Al1 Ga1 O4 Zn1 (Imma), hole transport by r2SCAN + SOC => thermopower at 900 K for a doping level of 1e+18 cm⁻³ 902 μV K⁻¹, thermopower at 900 K for a doping level of 1e+19 cm⁻³ 704 μV K⁻¹, thermopower at 900 K for a doping level of 1e+20 cm⁻³ 505 μV K⁻¹, thermopower at 900 K for a doping level of 1e+21 cm⁻³ 308 μV K⁻¹
Gd2 O5 Ti1 (P2_1/c), for T = 300 K by r2SCAN meta-GGA => lattice component of thermal conductivity (κl) 2.9 W/(m·K), kL (no isotope scattering) 2.9 W/(m·K), polycrystalline lattice thermal conductivity (100 nm grain size) 2.1 W/(m·K), lattice thermal diffusivity 1.3 mm²/s, CV 2.27 MJ/(m³ K), anharmonic phonon line width in % of frequency (heat-capacity-weighted average) 2.7
Lu1 Rb2 S4 Sc1 (P-3m1) by r2SCAN+rVV10 => mean force-constant self-term for Rb 44 N/m, mean force-constant self-term for Lu 149 N/m, mean force-constant self-term for Sc 117 N/m, mean force-constant self-term for S 104 N/m
SrCu2Sn2 (C2/m) by r2SCAN meta-GGA => root-mean-square Fermi velocity 0.75 ×10⁶ m/s, logarithmic average phonon frequency ω_log 11 meV, α²F(ω)/ω-weighted RMS phonon energy 13 meV, Eliashberg function moment 2∫ω α²F(ω) dω 63 meV², phonon energy at which the cumulative electron-phonon coupling λ(ω) reaches half its total 11 meV, high-energy cut-off of the phonon spectrum 26 meV